crystal, system, functional, remark, d33 piezoelectric coefficient [pm/V], d31 piezoelectric coefficient [pm/V], d15 piezoelectric coefficient [pm/V], "effective thin-film piezoelectric constant d33,f, clamped in plane, along c [pm/V]"
Zn/Mo co-substituted wurtzite GaN with cation-site fractions of 12.5% Zn and 4.17% Mo, "stress-free, Ga40Zn6Mo2N48 SQS supercell, one configuration, monodomain", PBEsol, "the same calculation in r2SCAN+rVV10 missed its lab check; the gap is narrow, which makes responses unsure", 3.4, -1.7, -2.9, 2.40